First-principles data

* a-InGaZnO4 model prepared by cooling at 270 K/ps, In atom (bonded to 5 O; 3.94 Å from the defect) at interstitial H (charge +1; as a hydroxyl; nearest metals Ga at 2.4 Å, Ga at 2.6 Å, In at 2.7 Å, In at 2.8 Å and Ga at 2.9 Å): LAK on r2SCAN geometries (remark: such values missed their lab check, which had only other elements; a learned potential made the glass) ¹¹⁵In NQCC (C_Q) 359 MHz